Computed values

TaMo3Se8 in Pm, 2D sheet, 2-layer stack by r2SCAN => electronic density of states near the Fermi level (within about 0.2 eV) 0.340 states/eV per atom